DFT results

| compound | symmetry | method | ΔH_f [eV per atom] |
|---|---|---|---|
| tetragonal Au1 Pd5 Sb1 | P4/mmm, no. 123 | r²SCAN | -0.3 |
| rhombohedral Al1 Au4 Sc1 Zn2 | R-3m, no. 166 | r²SCAN | -0.4 |